With PW91, we obtain for the (010) surface of W2GeSi3 in Amm2 (9.2 Å film) a density of states within about 0.2 eV of the Fermi energy of 0.546 states/eV per atom.
Calculations on the (110) surface of NiAu in P4/mmm (4.2 Å film) with GGA-PBE yield a mean nearest-neighbor separation of 2.601 Å, a film thickness measured between the outermost atomic centers of 2.359 Å and a minimum nearest-neighbour distance of 2.601 Å.
Calculations on a neutral monovacancy in face-centered cubic copper (27 atoms/cell) with PBE+U yield a density of states within about 0.4 eV of the Fermi energy of 0.222 states/eV per atom.
Calculations on Ni4Lu3YSb4 in P-43m with GGA-PBEsol yield a Voigt–Reuss–Hill shear modulus of 66.67 GPa, a polycrystalline Young's modulus (Hill) of 165.3 GPa, a maximum zone-centre vibrational frequency of the computational cell of 219.2 cm⁻¹, a formation energy referenced to the F-43m phases of LuNiSb and YNiSb of 1.947 meV atom⁻¹, a Poisson's ratio ν_H in the Hill approximation of 0.240 and a longitudinal wave velocity of the polycrystalline aggregate of 4.578 km s⁻¹.